GaAlO3 (Cm), -2.25% biaxial strain in the (100) plane, other dimensions held
functional: PBEsol
strain energy per atom: 14.97 meV atom⁻¹
average in-plane stress (σxx + σyy)/2 (tensile > 0): -10.70 GPa

NaLiNb2O6 (R3, #146), +1.6% biaxial strain in the (0001) plane
functional: PET-OMAD-S+D3(BJ) (machine-learned potential)
strain energy per atom: 5.340 meV atom⁻¹
average in-plane stress (σxx + σyy)/2 (tensile > 0): 4.599 GPa

Al4P3Sb (R3m, #160), +1% uniaxial strain along [0001]
functional: GFN1-xTB (tight binding)
strain energy per atom: 0.805 meV atom⁻¹
σ (uniaxial, tension positive): 1.163 GPa

In2GaP3 (Imm2), -1.6% uniaxial strain along [010]
functional: PET-OMAD-S (machine-learned potential)
strain energy per atom: 1.751 meV atom⁻¹
σ (uniaxial, tension positive): -1.498 GPa

CdZnO2 (P3m1), +4.5% biaxial strain in the (0001) plane, other dimensions held
functional: PBE
strain energy per atom: 35.65 meV atom⁻¹
average in-plane stress (σxx + σyy)/2 (tensile > 0): 8.156 GPa

antifluorite beryllium carbide, -2.25% uniaxial strain along [111]
functional: PET-OMAD-S (machine-learned potential)
strain energy per atom: 4.893 meV atom⁻¹
σ (uniaxial, tension positive): -10.70 GPa

In3Ga4AlSe8 (P3m1, #156), -1% uniaxial strain along [1-100]
functional: MACE-MPA-0+D3(BJ) (machine-learned potential)
strain energy per atom: 0.565 meV atom⁻¹
σ (uniaxial, tension positive): -0.680 GPa

Ba4Zr3SnO12 (P4/mmm, #123), +2% biaxial strain in the (001) plane, other dimensions held
functional: rigid-ion Morse (force field)
strain energy per atom: 14.66 meV atom⁻¹
average in-plane stress (σxx + σyy)/2 (tensile > 0): 7.569 GPa

cubic boron arsenide, -1.6% biaxial strain in the (001) plane
functional: PET-OMat-S (machine-learned potential)
strain energy per atom: 7.006 meV atom⁻¹
average in-plane stress (σxx + σyy)/2 (tensile > 0): -5.055 GPa

La2TiO5 (Pnma, #62), +1% biaxial strain in the (010) plane
functional: SevenNet-0 (machine-learned potential)
strain energy per atom: 1.562 meV atom⁻¹
average in-plane stress (σxx + σyy)/2 (tensile > 0): 1.573 GPa

WSeS (tungsten sulfoselenide), 2D slab, +2.25% uniaxial strain along a shortest lattice vector, other dimensions held
functional: PET-MAD-S 1.6 (machine-learned potential)
strain energy per atom: 6.196 meV atom⁻¹
2D uniaxial stress σ (positive in tension): 2.855 N/m

Ag5CuSn6 (P-3m1, #164), -1.5% biaxial strain in the (0001) plane
functional: vdW-DF-cx
remark: doubtful
strain energy per atom: 3.936 meV atom⁻¹